Calculated properties

With DD-PBE0 on HSE06 geometries, we obtain for the (Au_Si–B_Si) defect complex in diamond cubic silicon in Fd3̄m, #227 (charge 0, spin 1, about C1 symmetry, nucleus: Si with 3 Si at 2.34 to 2.38 Å and 1 Au at 2.48 Å, 4.06 Å from the atom with the most spin) (remark: the ground state is unsure; the isotropic part lacks core polarization) an isotropic ²⁹Si hyperfine coupling a of -45.3 MHz and an axial ²⁹Si hyperfine coupling b (A∥ = a + 2b) of -10.6 MHz.